DFT results

Calculations on the dissociation of adsorbed CH3C(O)NCH2 into adsorbed CH3C(O)NCH and H on Ru(0001) with harmonic transition-state theory on r2SCAN+rVV10//rev-vdW-DF2 (remark: the same calculation in rev-vdW-DF2 missed its lab check on barriers) yield a log10 of the forward rate constant in s⁻¹ at 200 °C of 9.6, a log10 of the forward rate constant in s⁻¹ at 300 °C of 10.2, a log10 of the forward rate constant in s⁻¹ at 400 °C of 10.7, a lg(k_rev/s⁻¹) at 300 °C, site-normalised, unit coverages of 8.3 and a common logarithm of the reaction probability per molecule striking the surface from the gas at 300 °C of 0.0. With harmonic transition-state theory on rev-vdW-DF2, we obtain for the reaction Mo(C6H6)2* + O* → Mo(C6H6)* + cyclo[CH(O)CHCHCHCHCH]* on Mo(110) precovered with 9.1 O per nm² (1.75 nm² cell) (remark: this method missed its lab check on clean surfaces' barriers; the barrier may be far too high, as the path may not begin at the reactant's lowest pose; a lower path, on which other bonds change too, may exist; DFT didn't follow the whole path; may be too fast, as any rise to the separated fragments isn't counted) a log10(k_f/s⁻¹) at 200 °C, per site at unit coverages of -3.6, a log10(k_f/s⁻¹) at 300 °C, per site at unit coverages of -0.8 and a log10(k_f/s⁻¹) at 400 °C, per site at unit coverages of 1.2.